DFT results

Formula & Space group & System & Functional & Calculated electronic band gap [eV] \\
\hline
TiSiC2 & Pmc21 & (010) surface, 11.9 Å film & WC & 0.24 \\
Nb2Pd & #140 & (101) slab, thickness t = 6.0 Å & AM05 & 0.00 \\